[MACE-MPA-0 (machine-learned potential)] CoNi3GeSi3 in Pm, ε_biax = -1% in the (001) plane: energy relative to the unstrained cell = 1.985 meV/atom, mean in-plane stress, positive in tension = -2.628 GPa
[WC] B3 aluminum arsenide, (111)-plane biaxial strain: +2%, cell clamped out of plane: energy relative to the unstrained cell = 9.847 meV/atom, mean in-plane stress, positive in tension = 3.244 GPa
[PBEsol+D3(BJ)] Ga4P2AsSb in Cm, +2.25% [100]/[010] shear strain: energy relative to the unstrained cell = 1.212 meV/atom, shear stress = 0.770 GPa
[CHGNet 0.3.0 (machine-learned potential)] TiMoCN in P3m1, -1% strain applied along the [1-100] axis: energy relative to the unstrained cell = 0.609 meV/atom, uniaxial stress, positive in tension = -1.908 GPa
[PBE] wurtzite zinc(II) oxide in P63mc, ε_biax = +0.75% in the (0001) plane: energy relative to the unstrained cell = 0.806 meV/atom, mean in-plane stress, positive in tension = 1.525 GPa
[r2SCAN+rVV10] graphite (carbon) in P63/mmc, +2.25% [1-100]/[11-20] shear strain: energy relative to the unstrained cell = 6.316 meV/atom, shear stress = 10.29 GPa
[RPBE] Ge3Si in P-3m1, uniaxially strained by +1.6% along [0001], zero transverse strain: energy relative to the unstrained cell = 2.497 meV/atom, uniaxial stress, positive in tension = 2.087 GPa
[LDA] hexagonal CsMgCl3 in P63/mmc, -4.5% biaxial strain in the (0001) plane: energy relative to the unstrained cell = 27.64 meV/atom, mean in-plane stress, positive in tension = -4.513 GPa
[PBE] MoW3S2Se6, two-dimensional structure, both in-plane lattice constants changed by -1.5%: energy relative to the unstrained cell = 6.884 meV/atom, mean in-plane stress, positive in tension = -2.345 N/m
[WC] spinel cadmium indate, +0.5% strain applied along the [110] axis: energy relative to the unstrained cell = 0.067 meV/atom, uniaxial stress, positive in tension = 0.612 GPa
[PET-OMAD-S (machine-learned potential)] LaSnAlTiO6 in F-43m, -3.6% strain applied along the [001] axis: energy relative to the unstrained cell = 12.38 meV/atom, uniaxial stress, positive in tension = -9.700 GPa
[PET-MAD-S 1.6 (machine-learned potential)] C3Si in P3m1, +2.4% shear strain between [0001] and [1-100]: energy relative to the unstrained cell = 3.426 meV/atom, shear stress = 5.545 GPa
[GFN1-xTB (tight binding)] In4P3As in R-3m, ε_biax = -1.6% in the (10-10) plane: energy relative to the unstrained cell = 3.473 meV/atom, mean in-plane stress, positive in tension = -1.821 GPa
[MACE-MPA-0+D3(BJ) (machine-learned potential)] ZrSnS3Se in P3m1, ε_biax = -2.4% in the (0001) plane: energy relative to the unstrained cell = 14.00 meV/atom, mean in-plane stress, positive in tension = -4.258 GPa
[PET-OMAD-S+D3(BJ) (machine-learned potential)] Mo2SSe3 in P3m1, +4.5% [1-100]/[11-20] shear strain: energy relative to the unstrained cell = 8.384 meV/atom, shear stress = 3.309 GPa
[PET-MAD-S 1.6 (machine-learned potential)] Cd2AlIn3O8 in R-3m, (0001)-plane biaxial strain: +3.6%, cell clamped out of plane: energy relative to the unstrained cell = 35.12 meV/atom, mean in-plane stress, positive in tension = 11.17 GPa